Na$_{3}$CoO$_{2}$(100) (space group P4$_{2}$/mnm) (4.6 Å thick film) was studied in PBEsol, where its magnetic moment per atom equals 0.3 μB per atom. TaCrMo4C4 (space group P2/m) was studied in r2SCAN, where its magnetic moment per atom equals 0.2 μB per atom. A slab model of the (110) surface of MgMnAu$_{2}$ (roughly 9 Å in thickness, outermost Mg sites occupied by Zn) was studied in HSE06, where its magnetic moment per atom equals 1.2 μB per atom. A slab model of the (010) surface of MnFe$_{6}$Al$_{5}$ (parent-cubic {110} orientation, thickness of about 12 Å, with replacement of the outermost aluminum by magnesium) was studied in PBEsol, where its magnetic moment per atom equals 0.7 μB per atom. Ru$_{3}$Co$_{3}$Rh$_{2}$ (space group Pmm2) was studied in r2SCAN, where its magnetic moment per atom equals 0.8 μB per atom. Within HISS, Mg$_{4}$MnSTe$_{4}$(100) (space group I$\bar{4}$) (4.9 Å thick film) is found to have a magnetic moment per atom of 0.5 μB per atom. The (100) surface of CrCu8 (space group I4/mmm) (7.6 Å film) was studied in r2SCAN, where its magnetic moment per atom equals 0.4 μB per atom. FePtCu(010) (space group Imm2) (9.1 Å thick film) was studied in HSE06, where its magnetic moment per atom equals 1.2 μB per atom. Fe8Zn (space group I4/mmm) was studied in HISS, where its magnetic moment per atom equals 2.5 μB per atom. Within LDA, YFe$_{2}$GeP(100) (space group I4mm) (3.9 Å thick film) is found to have a magnetic moment per atom of 0.4 μB per atom. MnRe$_{3}$Au$_{4}$Ga$_{8}$ (space group Fmm2) was studied in r2SCAN, where its magnetic moment per atom equals 0.3 μB per atom. Nb$_{2}$MnSi$_{2}$(100) (space group P4/mbm) (6.3 Å thick film) was studied in HSE06 (remark: not the ground state), where its magnetic moment per atom equals 0.6 μB per atom.